Calculated properties

| Compound | Symmetry | Case | Method | Remark | Result |
|---|---|---|---|---|---|
| bare Al(111) | - | Mo atom (in Cl2MoO2; bonded to 2 Cl and 2 O, and to 3 Al of the surface) of reacted MoO2Cl2 (split into ClMo (on Al), 2 × O (on Al) and Cl (on Al)), coverage 0.91 per nm² | r2SCAN on r2SCAN+rVV10 geometries | other products may be lower | ground-state Bader charge of Mo -0.30 e; final-state partial charge on Mo from Bader analysis, including the charge of the core hole -0.51 e; change in adsorbate Bader electron population from the ground state to the core-hole state (overestimates electron transfer) 1.11 |
| platinum | Fm-3m | atomic hydrogen adsorbed on the (111) surface, surface: vicinal (332) (unreconstructed), step: B (close-packed, triangular microfacet), terrace width: 12.8 Å, coverage: 1 H/8.3 Å of step, site: mid-terrace hcp hollow, coordination: 3 Pt_terrace | DFT-PBEsol | - | perpendicular distance d⊥ above the bulk-terminated terrace 0.98 Å; shortest hydrogen-platinum distance 1.84 Å |
| diamond cubic silicon | - | pair made of substitutional Pt and a C interstitial, charge -1, spin 1/2, about Cs symmetry, nucleus: Si with 4 Si at 2.34 to 2.36 Å, 3.24 Å from the atom with the most spin, mean of 2 alike | r2SCAN on HSE06 geometries | the isotropic part lacks core polarization | isotropic hyperfine constant a(²⁹Si) -40.4 MHz; ²⁹Si anisotropic hyperfine parameter b (with A∥ = a + 2b) -4.05 MHz |
| amorphous phase of In-Ga-Zn-O with 2:1:1 cation stoichiometry | - | O atom (of a hydroxyl; neighbours Zn at 2.04 Å (which has 4 O), In at 2.14 Å (6 O), Ga at 2.18 Å (5 O); H at 1.022 Å; 1.02 Å from the defect) at interstitial H (charge +1; as a hydroxyl; nearest metals Zn at 2.4 Å, Ga at 2.5 Å, In at 2.6 Å, In at 2.7 Å and In at 2.7 Å) | r2SCAN ΔSCF | a learned potential made the glass; without the cell's charged background, about 0.2 eV higher per unit of positive charge | O 1s XPS binding energy shift vs. the mean over O atoms in the defect-free film 1.36 eV |
| clean Ru(0001) surface | - | reaction RuO4 → RuO3* + O* at a full inhibitor layer of butylphosphonic acid (bound by BuPO3H2 → PC4H10O3* + ½ H2; 5.7 per nm²), supercell area 1.57 nm², p_gas = 10 Pa | transition-state theory on r2SCAN+rVV10 | not checked against measurements; each molecule is taken to wait as the bound ion; from a constrained structure, not a true saddle; includes a rearrangement of the surface; other bonds change too; the adsorbed precursor is ionized, so this holds only at about one per cell; the inhibitors move aside, over an unknown barrier; the reference layer relaxed to a lower form; the top may be a constrained point on the way into the layer; with estimated vibrations | log10(net TOF / s⁻¹) at 150 °C, without competing reactions -13.2; log10(net TOF / s⁻¹) at 250 °C, without competing reactions -9.6; log10(net TOF / s⁻¹) at 350 °C, without competing reactions -7.9 |
| AlCl3 on hydroxylated wz-ZnO(10-10) (3.0 terminal OH, 3.0 bridging OH, 3.0 H2O per nm²) | - | intact molecule, surface coverage 0.75 nm^-2 | r2SCAN+rVV10 | not checked against measurements; a bond of the surface opens | ΔE_ads relative to ½ Al2Cl6(g) -1.99 eV |
| reaction InFCl2(g) + e⁻ → InFCl⁻(g) + Cl(g) | - | - | r2SCAN-D4//ωB97X-D3(BJ) | not checked against measurements | 0 K thermochemical threshold energy 0.44 eV |
| a-TaB2 | - | non-spin-polarized, neighbour cutoff = sum of covalent radii + 0.45 Å | DFT (r2SCAN) | a learned potential made the glass | mean number of B neighbours of B 2.96; average first-shell coordination of B by Ta 5.08; average first-shell coordination of Ta by B 10.17; mean number of Ta neighbours of Ta 7.32 |
| the gas-phase dissociative electron attachment e⁻ + AgCl(PH3) → AgCl⁻ + PH3 | - | - | CCSD(T)//ωB97X-D3(BJ) | not checked against measurements | 0 K thermochemical threshold energy -0.18 eV |
| amorphous SiO2 with 4.1×10¹⁴ OH/cm² | - | reaction O-H* + Hf(MeCp)2Me(OMe) → O-Hf(MeCp)2(OMe)* + CH4 (Hf(MeCp)2Me(OMe) = methoxo(methyl)bis(methylcyclopentadienyl)hafnium) at a full inhibitor layer of bis(dimethylamino)dimethylsilane (bound by SiMe2(NMe2)2 + H* → SiC4H12N* + C2H7N; 2.1 per nm²), supercell area 1.45 nm², p_gas = 10 Pa | transition-state theory on optB88-vdW//r2SCAN+rVV10 | not checked against measurements; one patch of a glass that a learned potential made; the slab has a lower form; with estimated vibrations | log10(net TOF / s⁻¹) at 150 °C, without competing reactions -6.0; log10(net TOF / s⁻¹) at 250 °C, without competing reactions -5.2; log10(net TOF / s⁻¹) at 350 °C, without competing reactions -4.7 |
| SnPd2Li | Fm-3m | no grain boundaries, completely diffuse surface scattering, orientation average | r2SCAN + a Boltzmann size-effect model | not checked against measurements; its bulk resistivity comes from a calculation that missed its lab check; the phonons aren't converged; the lattice has imaginary phonons at 295 K in one or more functionals | 295 K resistivity of a square nanowire, 5 nm × 5 nm cross-section 26.1 micro-ohm cm; 295 K resistivity of a square nanowire, 10 nm × 10 nm cross-section 17.7 micro-ohm cm; 295 K resistivity of a square nanowire, 20 nm × 20 nm cross-section 13.4 micro-ohm cm; 295 K resistivity of a square nanowire, 50 nm × 50 nm cross-section 10.7 micro-ohm cm |
| Zn-Hf co-doped wurtzite AlN with 16.7% Zn and 16.7% Hf on the cation sites | - | stress-free, Al32Zn8Hf8N48 SQS supercell, one configuration | hybrid DFT (HSE06) | - | longitudinal bulk acoustic wave velocity along the c axis, open circuit 7.49 km s⁻¹ |
| ZrO2 (polar orthorhombic Pca2₁) doped with Mn on 6.25% of the cation sublattice and charge-balanced by vacancies on 3.12% of O sites | - | stress-free, Zr30Mn2O62 SQS supercell, one configuration | DFT (LDA) | not checked against measurements | unit-cell edge length a 5.199 Å; cell length b 5.009 Å; c 5.055 Å |
| RuSn2 | I4/mcm | r2SCAN structure | HSE06 + Boltzmann transport with a constant relaxation time | the same calculation in r2SCAN missed its lab check on Hall coefficients for a constant mean free path; a component's sign depends on the scattering that is assumed | low-field ordinary Hall constant at 295 K for a field applied along the a direction (positive if hole-like) 1.75 ×10⁻¹⁰ m³/C; weak-field ordinary Hall constant at 295 K for a c-axis field (positive if hole-like) 0.864 ×10⁻¹⁰ m³/C; orientationally averaged weak-field ordinary Hall coefficient at 295 K 1.46 ×10⁻¹⁰ m³/C |
| (10-10) 180° domain wall in wurtzite Al0.833Sc0.167N | - | zigzag inversion domain boundary (IDB*), single random configuration of 216 sites | PBEsol on r2SCAN+rVV10 geometries | not checked against measurements | DW energy 197 mJ/m²; mean domain-wall motion barrier (rigid planar wall, one step) 422 mJ/m² |
| the reactant complex of the gas-phase ligand exchange PtF6 + Si2H6 → PtHF5 + SiH3SiH2F | - | triplet | r2SCAN-D4//ωB97X-D3(BJ) | not checked against measurements; strong spin-orbit coupling is left out | ΔH(298 K) relative to separated reactants -181.5 kJ mol⁻¹ |
| Ca-Ti co-doped wurtzite AlN with 16.7% Ca and 16.7% Ti on the cation sites | - | film orientation (0001), +1% biaxial strain, Al32Ca8Ti8N48 simulation cell, one quasi-random structure | DFT (LDA) | the same calculation in HSE06 missed its lab check | calculated electronic band gap (counting any defect levels) 1.3 eV |
| gas-phase ion-pair formation e⁻ + Si(nPr)Cl3 → Si(nPr)Cl2⁺ + Cl⁻ + e⁻ | - | - | r2SCAN-D4//ωB97X-D3(BJ) | not checked against measurements | 0 K thermochemical threshold energy 8.20 eV |
| F-covered monoclinic HfO2(-111), 18.3 F atoms/nm² | - | ligand transfer F* + AlCl(CH3)2 → Cl* + AlF(CH3)2, which hands Cl to a top Hf atom (originally bonded to 5 F and 3 O), simulation cell with a 1.31 nm² cross-section parallel to the surface | RPBE//r2SCAN+rVV10 | r2SCAN+rVV10 missed its lab check on barriers; a lower path may exist; the ligand ends on another atom; the starting site has a lower form; the surface is metastable, as it has a lower form | overall barrier including desorption (largest rise from any state to a later one) 0.93 eV |
| boron arsenide | F-43m | shear displacement of 1/2[1-10] across the (111) slip plane, glide set | PBEsol on r2SCAN geometries | not checked against measurements | unstable stacking energy, atoms relaxed laterally as well as along the fault normal 2378 mJ/m² |
| clean Cu(110) surface after uptake of 11.2 Br atoms/nm² | - | simulation cell with a 0.72 nm² cross-section parallel to the surface | rev-vdW-DF2//r2SCAN+rVV10 | a rebuilt layer, which a real surface needn't reach; r2SCAN+rVV10 missed its lab check on level shifts | surface work function 5.97 eV; ΔΦ relative to the unmodified surface 1.25 eV |
| reaction Ir(Cp)* + O* → Ir(cyclo[CCHCHCHCH])* + OH* on Ir(211) | - | - | r2SCAN+rVV10//rev-vdW-DF2 | the same calculation in rev-vdW-DF2 missed its lab check | transition-state energy relative to the separately adsorbed reactants 1.12 eV |
| a-In2O3 | - | O atom (bonded to 4 In; 3.35 Å from the defect) at interstitial H (charge +1; as a hydroxyl; nearest metals In at 2.6 Å, In at 2.8 Å, In at 2.9 Å, In at 3.2 Å and In at 3.3 Å) | DFT (r2SCAN) | such values missed their lab check; a learned potential made the glass | ¹⁷O quadrupole coupling constant (C_Q) 1.89 MHz; η (EFG) 0.87 |
| Rb2LaNb2O7 | Cmcm | r2SCAN structure, axes c < b < a | r2SCAN+SOC + Boltzmann transport with a constant relaxation time | the same calculation in r2SCAN missed its lab check on Hall coefficients for a constant mean free path; the mean Hall coefficient's sign depends on the scattering that is assumed; may not be converged; so anisotropic that a polycrystal's value can lie far from the mean; numerically unsure, as it hardly conducts in one direction | low-field ordinary Hall constant at 295 K for a field applied along the a direction (positive if hole-like) -11.4 ×10⁻¹⁰ m³/C; weak-field ordinary Hall coefficient at 295 K with the magnetic field along the b axis -8.44 ×10⁻¹⁰ m³/C; weak-field ordinary Hall constant at 295 K for a c-axis field (positive if hole-like) -37.0 ×10⁻¹⁰ m³/C; orientationally averaged weak-field ordinary Hall coefficient at 295 K -18.9 ×10⁻¹⁰ m³/C |